{"formula": "bilayer of MoSiGeN4 (N-Ge-N-Mo-N-Si-N from the bottom) on MoSiGeN4 (N-Si-N-Mo-N-Ge-N from the bottom) midway between AbBcBbA BcCaCcB and AbBcBbA CaAbAaC stacking", "case": "sites labeled bottom to top, uppercase for anions and lowercase for cations", "xc": "LDA", "remark": "not checked against measurements", "energy relative to AbBcBbA BcCaCcB stacking [meV per unit cell]": 11.60, "interlayer spacing between the facing atomic planes [Å]": 2.974}
{"formula": "surface-fluorinated rutile-type SnO2(110) with an areal F density of 9.3 nm⁻²", "case": "reaction Sn* + 4 F* + 2 CH3OH(g) → Sn vacancy + SnF2(OCH3)2(g) + 2 HF(g) at a top Sn atom (originally bonded to 5 O and 1 F), periodic surface cell, 1.29 nm² in area", "xc": "RPBE//r2SCAN+rVV10", "remark": "r2SCAN+rVV10 missed its lab check on which materials etch; its electronic state is in doubt; sensitive to the slab's thickness", "overall reaction energy per atom removed [eV]": 3.25}